DFT results

Al4SbPAs2 [#6] was studied in PW91 (remark: doubtful: it includes the strain energy of another functional's geometry), where its alloy formation enthalpy from the Pmc21 parent compounds Al2PAs and Al2SbAs equals 29.55 meV/atom.